crystal & symmetry & system & functional & remark & result \\
\hline
Mg3RuZn8 & P3m1 & - & GGA-PBEsol & - & density of states N(E) averaged over approximately EF ± 0.4 eV 0.250 states/eV per atom \\
Ti2PS2 & R-3m & sheet, 2 layers & HSE06+D3(BJ) & - & computed energy band gap 0.00 eV \\
Hf2SSe5Ta & - & Nb substitutional on Ta in a sheet, sublattice concentration 1/5 & HSE12s & doubtful: the cells may differ in a second way, such as a distortion that only some of them made, so their differences needn't come from the stated change & density of states N(E) averaged over approximately EF ± 0.4 eV 0.252 states/eV per atom \\
AsPdY & P31m & neutral Y vacancy, 27-atom cell, chemical potentials of the pure elements & r²SCAN & - & E_form 3.88 eV \\
MgCdZnTe3 & Cm & (010) surface, 4.5 Å film & mBEEF & - & computed energy band gap 2.77 eV \\
Cl6CsInV & P312 & neutral vanadium interstitial, 27-atom cell, chemical potentials of the pure elements & DFT-LDA & not the ground state; doubtful: it includes the strain energy of another functional's geometry & E_form 1.96 eV \\
Ag2GeHgSe4 & I-42m & (100) slab, 11.8-Å-thick slab & HISS+SOC & - & ionization potential (IP) 6.76 eV \\
BeCa2N2 & I4/mmm & (100) slab, 7.0-Å-thick slab & PBEsol+D3(BJ) & doubtful: it includes the strain energy of another functional's geometry & surface energy 1.74 J/m^2 \\
GaLiO6Pb2 & P-31m & (10-10) slab, 4.7-Å-thick slab & HSEsol & - & computed energy band gap 1.38 eV \\
AuBa2P & - & (110) film, ≈8-Å-thick layer, indices in the ordered crystal's lattice basis & r²SCAN & - & electron affinity 2.49 eV \\
RhPt3In & Cmcm & - & rev-vdW-DF2 & doubtful: it includes the strain energy of another functional's geometry & heat of formation -0.20 eV per atom \\
Cu3NaS2Te2Zr & Cmm2 & - & SevenNet-l3i5 (machine-learned potential) & - & compression modulus 39 GPa \\
Au2Nb2V & I4/mmm & (001) slab, 15.2-Å-thick slab & GGA-PBEsol & - & work function 4.91 eV \\
Ca4O5S3Sn2 & Pm & - & HSE & doubtful: the cell and its end members may not have kept one structure & mixing energy relative to Ca2SnO4 and Ca2SnS4 in the Pbam structure 118.5 meV per atom \\
La2O6ScY & R3 & Sr substitutional on La (site 2 of 2), sublattice concentration 1/6 & GGA-PBEsol & doubtful: the moment doesn't fit the electron count, so bands are partly filled on this k-mesh & total spin moment ms of the cell 0.899 μB; maximum spin magnetic moment on a single atom 0.129 μB \\
CdK2Sn & Cmcm & Bi substitutional on Sn, sublattice concentration 1/8 & PBEsol+D3(BJ) & doubtful & total spin moment ms of the cell 0.001 μB; maximum spin magnetic moment on a single atom 0.000 μB \\